| formula | symmetry | theory | energy above the hull (EAH) [meV/atom] | cohesive energy (E_coh) [eV per atom] | D_calc [g cm⁻³] |
|---|---|---|---|---|---|
| C₁₈H₂₀N₄O₈ | P1̄ | r²SCAN+rVV10 | 185 | 4.95 | 1.55 |